Computed values

Calculations on Sr6Si2O in P21/c with G0W0 with spin-orbit coupling yield a calculated bandgap energy of 0.76 eV.

With HSE, we obtain for Li₃LuBr₆ in C2 a calculated bandgap energy of 5.81 eV.

With r²SCAN, we obtain for a (100)-oriented surface of strontium aluminate in P2₁/c an ionization energy of 4.65 eV.

Calculations on Lu_Ta in BaTa₆O₁₆ in Amm2 with the study of a defect (r²SCAN, against HSE06's band edges, with one trapped carrier's self-interaction removed) yield a formation energy of the defect with the Fermi level at mid-gap, under growth conditions that favour it of 1.38 eV.

With DFT-LDA, we obtain for CoNi₁₂Ge₃ in P4/mmm an average vacancy-set energy of 1.26 eV.

As measured, TiO(SO4) (orthorhombic, Pmn21) has a density of 2.96 g/cm³. Calculations on TiO(SO4) in P212121 with r²SCAN yield a theoretical density of 2.88 g cm⁻³, an energy relative to competing phases of -39 meV atom⁻¹ and a cohesion energy of 5.34 eV per atom.

Calculations on a (101̄)-oriented surface of Sc₃MoN₄ in P2/c with r²SCAN yield a surface energy of 1.40 J/m².

With r²SCAN, we obtain for a (111̄)-oriented surface of KAsSe₂ in Cc a surface energy of 0.18 J/m².

With r²SCAN, we obtain for Ca₃Rh₂Bi₃ in Cmcm a compression modulus of 62 GPa.

Calculations on lanthanum gallium garnet in Ia3̄d with r²SCAN yield a ΔEf of -2.75 eV per atom.

With r²SCAN+rVV10, we obtain for AuGa₅Te₈ in P4̄2m a calculated bandgap energy of 0.50 eV.

Calculations on Cu2CdSiSe4 in Pmn21 with r²SCAN+rVV10 yield a flatness of the equilibrium crystal shape of 1.443, a Wulff area fraction of the main facet family of 42 %, a mean surface energy of the equilibrium morphology of 0.45 J/m² and a nanoparticle formation energy (size 5 nm) of -0.371 eV per atom.

With r²SCAN, we obtain for CoNi in R-3m a calculated bandgap energy of 0.00 eV.

Calculations on Ti3NiZn2 in P4/mmm with r²SCAN yield a maximum on-site magnetic moment of 0.68 μ_B, a magnetisation μ0M of 0.19 T and an unsigned degree of spin polarisation at EF of 6 %.

Calculations on Clᵢ in Zr₈CO₃ in C2/m with r²SCAN yield a change in total magnetic moment of the cell on adding one Cl atom of 0.00 μ_B.

With r²SCAN, we obtain for a (110)-oriented surface of Ta₈Sn in I4/mmm a surface energy of 2.09 J/m².

Calculations on K3SmSb2O6 in P-3m1 with HSE (remark: 4f levels left out) yield a calculated bandgap energy of 3.89 eV.

Calculations on V2Cr2C3 in Cmcm with r²SCAN yield a cohesion energy of 5.85 eV per atom and a DOS(EF) of 0.511 per eV per atom.

With HSE, we obtain for Ca3VN3 in Cmcm a calculated lowest direct bandgap of 1.90 eV.

Calculations on Cu₂CdSiSeS₃ in Cm with HSE yield a net spin moment of 0.00 μ_B/atom.

With r²SCAN, we obtain for a (110)-oriented surface of MgPd₂Au in Fm3̄m a surface energy of 1.24 J/m².

Calculations on double perovskite Ba2MnWO6 in Fm-3m with r²SCAN+U yield a calculated lowest direct bandgap of 2.43 eV.

With BEEF-vdW, on RPBE's structures, we obtain for a (111)-oriented surface of blue gold (AuIn₂) (slab: large) (remark: relaxed again to a volume 10% larger than its try's) a BEEF-vdW adsorption energy of COOH of -0.12 eV, a BEEF-vdW adsorption energy of HCOO of -1.11 eV and a BEEF-vdW adsorption energy difference (COOH minus HCOO) of 0.99 eV.

With a hydrogen-like model (on r²SCAN+rVV10's band mass), we obtain for In_Cd in Cd₃Te₂S in P3m1 (remark: a hydrogen-like estimate) an ionisation energy of the defect's deepest level with respect to the closer band edge of 0.02 eV and a depth of the In donor level below the CBM of 0.02 eV.